Compound & Space group & System & Functional & Total spin magnetic moment of the cell [μB] & Highest spin moment of any atom [μB] \\
\hline
Ti2ZrSiO8 & Cmmm, no. 65 & neutral missing silicon atom (v_{Si}), supercell of 48 atoms & DFT-PBEsol & 1.964 & 0.222 \\